Within r2SCAN+rVV10, Se4 Sn1 Zr1 [Cmc2<sub>1</sub>] is found to have a static dielectric constant of 12.

Within r2SCAN, O6 Sn1 Ti2 [C2/c] is found to have a static dielectric constant of 29.